First-principles data

1. amorphous SiO2 with 4.1 OH per 100 Å² of surface, reaction [C2H3O2]* + Ru(tmm)(CO)3 → [C2H3O2]Ru(tmm)(CO)2* + CO (Ru(tmm)(CO)3 = tricarbonyl(trimethylenemethane)ruthenium) at a full inhibitor layer of acetic acid (bound by AcOH + OH* → C2H3O2* + H2O; 3.4 per nm²), less one molecule per cell,, 1.45 nm² slab cell, gas phase at 10 Pa: transition-state theory on ωB97M-V//r2SCAN+rVV10 (remark: not checked against measurements; an unconfirmed saddle; one patch of a glass that a learned potential made; the slab has a lower form; with estimated vibrations) lg(k/s⁻¹) for the reaction starting from the adsorbed state, 250 °C -4.7
2. monoclinic InGaZnO4 (P2/m), P at the O position, with an ordered cation distribution, O site with local environment 3 In + 1 Zn, mean neighbour distance 2.12 Å, net spin moment 0 μB when the charge is +7 and 1 μB when it is +6, in a metastable geometry when it is +7: HSE (remark: it has rearranged away from the named sites; one charge is never the lowest (negative U); an unsure charge correction) generalized coordinate change ΔQ, charge states +7/+6 10.47 amu^½ Å, maximum atomic displacement between charge states +7 and +6 0.71 Å
3. rhombohedral AlF3, S at the F position: r2SCAN with HSE06 band edges (remark: the host's gap may be too narrow; this method missed its lab check) E(+/0) - E_VBM 3.68 eV, E_CBM - E(+/0) 6.84 eV, E(0/−) - E_VBM 6.50 eV, E_CBM - E(0/−) 4.01 eV
4. clean TiN (100) facet, reaction Mo(NtBu)2(NMe2)2 → Mo(NtBu)2(NMe2)* + NMe2* (Mo(NtBu)2(NMe2)2 = bis(tert-butylimido)bis(dimethylamido)molybdenum) at a full inhibitor layer of bis(dimethylamino)dimethylsilane (bound by SiMe2(NMe2)2 → SiC4H12N* + C2H6N*; 1.1 per nm²), 1.78 nm² slab cell, gas phase at 10 Pa: transition-state theory on r2SCAN+rVV10 (remark: not checked against measurements; a product has no bond to the surface, and might desorb; with estimated vibrations) common logarithm of the rate coefficient for the reverse process (per second) at 250 °C 4.2
5. single H atom bound to the Rh(111) slab already carrying 1.9 C2H5C5H4 fragments per nm², supercell area of 1.57 nm²: r2SCAN+rVV10//rev-vdW-DF2 (remark: the same calculation in rev-vdW-DF2 missed its lab check on clean surfaces; the slab's lower magnetic state isn't used; the clean surface's cell may differ in width) change in E_ads with respect to the pristine surface (positive = less strongly bound) 0.04 eV
6. fluorinated bixbyite Y2O3(111) slab with 3.1 bridge-site F atoms per nm² of surface, surface Y atom (bonded to 5 O and F; 1.2 Å below the surface's top heavy atom; one of 7 alike): HSE06 ΔSCF on r2SCAN+rVV10 geometries (remark: its lab check passed, but had no case like this; less sure for a transition metal in a compound) Y 3d5/2 chemical shift referenced to the substrate's own Y 3d5/2 line 0.47 eV
7. reaction of adsorbed RuCl4 with adsorbed SiH3 to form adsorbed RuCl3 and SiH3Cl on Ru(0001): RPBE//rev-vdW-DF2 (remark: only an estimate, as no saddle converged; a reactant or product has no intact minimum; further bonds break past the saddle) ΔE‡ from the separately adsorbed reactants 1.09 eV
8. (0001)-oriented wurtzite AlN between shorted (110)-oriented tungsten electrodes, film: 8 cation layers, single domain, electrodes: BCC W strained to film, interfaces: abrupt: PBEsol with a finer k-mesh on r2SCAN+rVV10 geometries (remark: the same calculation in HSE06 missed its lab check) electron injection barrier at the electrode from which the polarization points away 1.71 eV, n-type SBH (polarization into the interface) 2.46 eV, hole Schottky barrier height with polarization pointing away from the interface 2.53 eV, hole barrier height for polarization directed toward the interface 1.78 eV
9. Cs + Au system (two neutral atoms in free space), lowest state identified, atoms colliding head-on, vs. initial relative kinetic energy: scalar-relativistic Hartree-Fock (remark: not checked against measurements) distance of closest approach at 1000 eV 0.783 Å, distance of closest approach at 3000 eV 0.574 Å
10. isolated slab with 7 metal-atom layers built from bulk antipolar Pbca HfO2 in the (100) orientation, indices in the a, b, c = 10.0, 5.2, 5.0 Å setting, adsorbate-free: r2SCAN+rVV10 (remark: not checked against measurements) average bond length of 2-fold coordinated O at the surface with the higher vacuum level 1.98 Å, mean atoms-in-molecules (AIM) charge per O atom bonded to 2 cations at the face whose vacuum level lies higher -1.23 e, average bond length of 4-fold coordinated O at the surface with the higher vacuum level 2.21 Å, mean atoms-in-molecules (AIM) charge per O atom bonded to 4 cations at the face whose vacuum level lies higher -1.36 e
11. a single Cu adatom on Ta(110) with Ga in a quarter of its top layer: transition-state theory on r2SCAN+rVV10 (remark: not checked against measurements; the added element's arrangement is assumed; the prefactor is assumed, and may be tenfold off) rate per path of the adatom exchange mechanism with a surface-layer atom at 25 °C 0.24 s⁻¹, rate per path of the adatom exchange mechanism with a surface-layer atom at 100 °C 100 s⁻¹, rate per path of the adatom exchange mechanism with a surface-layer atom at 250 °C 110000 s⁻¹, rate per path of the adatom exchange mechanism with a surface-layer atom at 400 °C 5.1e+06 s⁻¹
12. monoclinic ZrO2 (P21/c), missing O atom adjacent to N at the O position, charge 0, spin 1/2, on the O site with 4 Zr at a mean 2.21 Å and the O site with 3 Zr at a mean 2.09 Å, about C1 symmetry, nucleus: Zr with 6 O at 2.04 to 2.27 Å, with the most spin: DD-PBE0 on HSE06 geometries (remark: hardly checked against measurements for such a metal; the orbital term is left out, and may be large; the isotropic part lacks core polarization) ⁹¹Zr anisotropic hyperfine coupling constant b (A∥ = a + 2b) -14.4 MHz
13. monoclinic HfZrO4 (Pc), missing Hf atom, polar orthorhombic phase, Hf and Zr in alternate (001) planes, charge -2, atom: O with 1 O at 1.48 Å and 1 Zr at 2.13 Å, 1.7 Å from the defect: HSE06 ΔSCF on r2SCAN geometries (remark: such values missed their lab check) O 1s core-level shift relative to the same site in the perfect crystal 1.19 eV, O 1s XPS chemical shift vs. the mean of all oxygen sites in the defect-free crystal 0.95 eV
14. porous low-k organosilicate glass (SiCOH) with two methyl groups per three Si atoms (simulated as Si27C18O45H54), one HF molecule, saddle point at a single cell's diffusion bottleneck, whose center is 2.59 Å from the closest atom of the guest-free glass, closest contact d(H–O) = 2.27 Å: r2SCAN+rVV10 (remark: the glass is a bond-switching model; a lower path may be missing) highest harmonic frequency of the guest (host atoms fixed) 3960 1/cm, harmonic vibrational frequency of the guest's 2nd highest mode with the glass atoms frozen 450 1/cm, harmonic vibrational frequency of the guest's 3rd highest mode with the glass atoms frozen 100 1/cm, 4th highest harmonic normal-mode frequency of the gas species with the glass network fixed 90 1/cm, 5th highest harmonic normal-mode frequency of the gas species with the glass network fixed 70 1/cm
15. disordered RuO2 layer on Ru(0001), with 3.8 OH per nm² (a model of ruthenium's native oxide), butylphosphonic acid adsorbed, 1.57 nm² cell: RPBE//r2SCAN+rVV10 (remark: not checked against measurements; a lower, reacted state exists; its electronic state is in doubt; one patch of a glass that a learned potential made) molecular adsorption energy, E(surface + molecule) − E(surface) − E(molecule) -0.27 eV
16. Ga-site Te in free-standing GaTe single layer: rev-vdW-DF2 most stable charge state for EF at midgap 0.00 e
17. C-precovered Mo(321) (9.0 C per nm²) with adsorbed NH2, supercell area of 1.11 nm²: rev-vdW-DF2 (remark: the surface itself rearranges; the layer rearranges into a higher form than its reference, and a lower one may exist; the search may have missed a lower arrangement of the layer; may include a further rebuilding of the surface) sum of net atomic Bader charges over the adsorbate -0.49 e, ΔWF on adsorption -0.39 eV, ω_max of the adsorbate (harmonic) 3415 1/cm
18. Ba-doped antipolar orthorhombic Pbca ZrO2 with 3.12% Ba on the cation sites and 1.56% charge-compensating O vacancies on the O sites, Zr31BaO63 SQS supercell, one configuration, matched to the polar phase's (111) plane at 0% biaxial strain, own lowest-energy orientation: GGA-PBEsol (remark: not checked against measurements) theoretical electronic band gap (counting any defect levels) 3.71 eV
19. rutile cell of 8 TiO2 formula units with 2 Ti replaced with Al and 2 Li inserted interstitially, lowest-energy config. found, stress σ = 0, s.g. C2: r2SCAN+rVV10 (remark: not checked against measurements) Al effective coordination number 5.5, largest aluminum shift from the ideal position 0.17 Å, largest oxygen shift from the ideal position 0.15 Å, average Li–ligand bond length 1.911 Å, smallest nearest-neighbor distance around Li 1.835 Å, Li effective coordination number 4.6
20. Ag at the Σ3 (111)[1-10] symmetric tilt grain boundary (coherent twin) in fcc Cu, 1.51 solute atoms per nm²: r²SCAN (remark: this method missed its lab check; the solute's site lies off the boundary plane) lowest segregation energy E_seg,min with respect to the most stable solute site in bulk Cu (negative if bound) 0.00 eV
21. H-terminated Ge(111), reaction Si2H6(g) + H* → SiH3* + SiH4(g) (exchange with a surface group; the molecule's Si atom gives one of its own H atoms to the leaving group, and takes the surface's) at a surface Ge atom, 1.25 nm² supercell: r2SCAN+rVV10 (remark: not checked against measurements) adsorption energy before reaction, E(adsorbed) − E(separated) -0.19 eV, reaction energy with both reactants and products at infinite separation -0.42 eV, reaction energy ΔE, separated reactants → adsorbed products (before desorption) -0.56 eV, E_des (product) 0.14 eV
22. reaction C2* → 2 C* on Si/Ti-terminated C54-TiSi2(131) (axes a < b < c): harmonic transition-state theory on r2SCAN+rVV10//rev-vdW-DF2 (remark: the same calculation in rev-vdW-DF2 missed its lab check on barriers; the saddle has no imaginary mode on a rigid slab; the surface itself rearranges; a much lower path may exist) log10 k_fwd (s⁻¹) at 200 °C -5.9, log10 k_fwd (s⁻¹) at 300 °C -2.6, log10 k_fwd (s⁻¹) at 400 °C -0.2
23. NH2/NH-terminated a-Si3N4 (4.3 NH2 nm⁻², 4.3 NH nm⁻²), surface N atom (bonded to 3 Si, and to Hf of the adsorbate; 1.5 Å below the adsorbate-free surface's top heavy atom) beside intact adsorbed HfBr4, adsorbed at an areal density of 0.86/nm²: HSE06 ΔSCF on r2SCAN+rVV10 geometries (remark: its lab check passed, but had no case like this; one small patch, and a learned potential made the glass; the surface is metastable, as it has a lower form; at best metastable, as a reacted form is lower) binding energy Eb of the nitrogen 1s level with respect to the vacuum level of the surface without adsorbates (calibrated to one measured line) 402.13 eV, N 1s chemical shift referenced to the substrate's own N 1s line 1.06 eV
24. amorphous SiCN:H dielectric whose H atomic fraction is 21% (represented by Si46N32C26H28), one Ne atom, at the bottleneck of one simulation cell, in a ring of 11 Si, 5 C and 6 N atoms, centered 1.83 Å from the nearest atom of the unperturbed glass, shortest contact Ne–H 1.97 Å: PBE0-D3(BJ) on r2SCAN+rVV10 geometries (remark: not checked against measurements; the glass is a bond-switching model) activation energy for permeation, from the gas phase to the top of the easiest path through the glass 0.28 eV, diffusion barrier (highest point on the lowest-barrier path through the glass, relative to the lowest-energy site) 0.36 eV